Calculated properties

With DFT-r2SCAN, we obtain for SrZnPF (P4/nmm) a static k value of 15.
With DFT-PBEsol, we obtain for Li2GeWO6 (#146) a static k value of 34.
With DFT-r2SCAN, we obtain for TiNa2Si4O11 (#79) a static k value of 7.
With r2SCAN+rVV10, we obtain for HgLi2Se2 (#12) a static k value of 11.
With DFT-r2SCAN, we obtain for alpha-cadmium(II) sulfate a static k value of 8.
Calculations on CdCs6Te4 (#186) with r2SCAN+rVV10 yield a static k value of 7.
With DFT-r2SCAN, we obtain for Li6MgBr6Cl2 (Imm2) a static k value of 14.
With r2SCAN+rVV10, we obtain for barium hydride nitride (#166) a static k value of 30.
Calculations on CuLuTe2 (#156) with r2SCAN+rVV10 yield a static k value of 17.
Calculations on trisodium orthovanadate (#4) with DFT-r2SCAN yield a static k value of 7.
With DFT-r2SCAN, we obtain for ZnLi2Se2 (#10) a static k value of 21.
Calculations on 2H-LiTaSe2 (P63/mmc) with DFT-r2SCAN yield a static k value of 15.
With DFT-r2SCAN, we obtain for magnesium difluoride (#141) a static k value of 4. In the lab, MgF2 (P42/mnm) shows a static permittivity of 5.5.
With DFT-r2SCAN, we obtain for AuNaS2 (#12) a static k value of 10.
With DFT-r2SCAN, we obtain for β-Zn2BaP2 a static k value of 30.
Calculations on Ag2RaS2 (#164) with DFT-r2SCAN yield a static k value of 17.